formula; symmetry; experimental value; functional; result
Pb2P2S6; P21/c; -; r2SCAN shifted to the HSE06 gap + SOC; "n(0) 2.73; ion-clamped dielectric constant 7.47; 589 nm refractive index 3.01; birefringence in the long-wavelength limit 0.067; 589 nm birefringence 0.069; Abbe number Vd 6.8"
Hf6RhGa2; P-62m; -; DFT (r2SCAN); D(EF) with spin-orbit interaction 0.97 per eV per atom
Y3CoB7; Cmcm; -; DFT (r2SCAN); "bare plasma frequency ωpl 1.79 eV; RMS Fermi velocity 2.56 ×10⁵ m/s; interconnect figure of merit ρλ 41.6 ×10⁻¹⁶ Ω m²; minimum plasma frequency 1.23 eV; maximum Drude plasma frequency 2.48 eV; ρ × λ (best axis) 23.4 ×10⁻¹⁶ Ω m²"
Cs2TiBr2F4; I4/mmm; -; r2SCAN + SOC; SOC-corrected r2SCAN band gap 2.94 eV
MgMn4O8; Imm2; -; r2SCAN+U; "electric field gradient Vzz at Mg 0.57 ×10²¹ V/m²; Mg-site field-gradient asymmetry parameter 0.80; magnitude of CQ(Mg) 2.73 MHz; highest ν_NQR(Mg) 0.746 MHz"
FeBeSi; Fdd2; -; DFT (r2SCAN); "⟨V_Bader⟩(Fe) 13.7 Å3; ⟨V_Bader⟩(Be) 1.9 Å3; ⟨V_Bader⟩(Si) 13.1 Å3"
BaEuCu2Se2F2; P4mm; -; DFT (r2SCAN); "energy offset ΔE to the next same-spin valence band 0.00 eV; energy distance to the opposite-spin VBM 1.30 eV"
skutterudite LaRu4Sb12; -; bulk modulus 98 GPa (filled skutterudite); DFT (r2SCAN); bulk modulus K 104 GPa
SrAgCdF6; C2; -; hybrid DFT (HSE06); largest magnitude of the magnetisation integrated over one Ag-centred atomic sphere 0.64 μ_B
Hf3Zr; P63/mmc; -; DFT (r2SCAN); "shortest Hf–Hf distance 3.14 Å; distance between the nearest hafnium and zirconium atoms 3.15 Å"
Ca3Mg2Cu; Cmcm; -; DFT (r2SCAN); "worst-axis ρ0λ 23.5 ×10⁻¹⁶ Ω m²; transport spin polarisation 7 %"
Ba5Gd8Zn4O21; I4/m; -; r2SCAN shifted to the HSE06 gap; "index of refraction at 589 nm for light polarized perpendicular to the c-axis 2.06; index of refraction for c-polarized light (589 nm) 2.04"